{"compound": "tungsten disilicide (WSi2)", "space_group": "I4/mmm, No. 139", "system": "He diffusing interstitially, in the fastest direction, within the (001) plane, under 1 bar of He, as if the solution stayed dilute and no compound formed", "method": "r²SCAN+rVV10 + harmonic transition-state theory on rescaled r²SCAN geometries and vibrations", "remark": "not checked against measurements", "log10 of the permeability in atoms/(m s) (100 °C)": -71.1, "log10 of the permeability in atoms/(m s) (400 °C)": -32.2, "log10 of the permeability in atoms/(m s) (800 °C)": -14.2}
{"compound": "V", "space_group": "Im-3m", "system": "Cl migration by the interstitial mechanism, under 1 bar each of HCl and H2, as if the solution stayed dilute and no compound formed", "method": "r²SCAN+rVV10 + harmonic transition-state theory on rescaled r²SCAN geometries and vibrations", "remark": "not checked against measurements; run without spin, though r2SCAN would give the crystal moments", "log10 of the permeability in atoms/(m s) (100 °C)": -13.6, "log10 of the permeability in atoms/(m s) (400 °C)": 0.0, "log10 of the permeability in atoms/(m s) (800 °C)": 6.5}
{"compound": "MoN", "space_group": "Pnma", "system": "C migration by the interstitial mechanism, at rest C takes a site of N and pushes that atom out, in the fastest direction, along [001], under 1 bar each of CH4 and H2, as if the solution stayed dilute and no compound formed", "method": "PBEsol + harmonic transition-state theory on rescaled r²SCAN geometries and vibrations", "remark": "not checked against measurements; the defect's cell may have distorted, which slightly raises its energy; a lower path may have been missed; reaching this path from the most stable site may cost more", "log10 of the permeability in atoms/(m s) (100 °C)": -77.6, "log10 of the permeability in atoms/(m s) (400 °C)": -30.5, "log10 of the permeability in atoms/(m s) (800 °C)": -8.5}
{"compound": "trinickel silicide (Ni3Si)", "space_group": "Pm-3m, No. 221", "system": "Br diffusing interstitially, at rest Br takes a site of Si and pushes that atom out, under 1 bar each of HBr and H2, as if the solution stayed dilute and no compound formed", "method": "r²SCAN + harmonic transition-state theory", "remark": "not checked against measurements; the small cell strains the interstitial, raising its energy; the small cell strains the saddle, raising its energy; one saddle of the network is mostly a move of host atoms, with an assumed prefactor; reaching this path from the most stable site may cost more", "log10 of the permeability in atoms/(m s) (100 °C)": -105.2, "log10 of the permeability in atoms/(m s) (400 °C)": -50.7, "log10 of the permeability in atoms/(m s) (800 °C)": -25.4}
{"compound": "tantalum disilicide (TaSi2)", "space_group": "P6222, No. 180", "system": "Cl diffusing interstitially, in the fastest direction, within the (001) plane, under 1 bar of Cl2, as if the solution stayed dilute and no compound formed", "method": "PBEsol + harmonic transition-state theory on rescaled r²SCAN geometries and vibrations", "remark": "not checked against measurements; one saddle of the network is mostly a move of host atoms, with an assumed prefactor", "log10 of the permeability in atoms/(m s) (100 °C)": -79.7, "log10 of the permeability in atoms/(m s) (400 °C)": -36.3, "log10 of the permeability in atoms/(m s) (800 °C)": -16.1}
{"compound": "divanadium nitride (V2N)", "space_group": "P-31m, No. 162", "system": "F diffusing interstitially, in the fastest direction, within the (001) plane, under 1 bar each of HF and H2, as if the solution stayed dilute and no compound formed", "method": "r²SCAN+rVV10 + harmonic transition-state theory on rescaled r²SCAN geometries and vibrations", "remark": "not checked against measurements; reaching this path from the most stable site may cost more", "log10 of the permeability in atoms/(m s) (100 °C)": -19.5, "log10 of the permeability in atoms/(m s) (400 °C)": -3.2, "log10 of the permeability in atoms/(m s) (800 °C)": 4.4}
{"compound": "Ti2AlC", "space_group": "P63/mmc, No. 194", "system": "Cl diffusing interstitially, in the fastest direction, within the (001) plane, under 1 bar of Cl2, as if the solution stayed dilute and no compound formed", "method": "RPBE + harmonic transition-state theory on rescaled r²SCAN geometries and vibrations", "remark": "not checked against measurements; one saddle of the network is mostly a move of host atoms, with an assumed prefactor; a lower path may have been missed", "log10 of the permeability in atoms/(m s) (100 °C)": -12.3, "log10 of the permeability in atoms/(m s) (400 °C)": 1.2, "log10 of the permeability in atoms/(m s) (800 °C)": 7.6}
{"compound": "cobalt (Co)", "space_group": "Fm-3m, No. 225", "system": "P diffusing interstitially, ferromagnetic, under 1 bar each of PH3 and H2, as if the solution stayed dilute and no compound formed", "method": "r²SCAN + harmonic transition-state theory on rescaled RPBE geometries and vibrations", "remark": "not checked against measurements; this functional tends to overestimate metals' moments", "log10 of the permeability in atoms/(m s) (100 °C)": -23.4, "log10 of the permeability in atoms/(m s) (400 °C)": -2.4, "log10 of the permeability in atoms/(m s) (800 °C)": 7.6}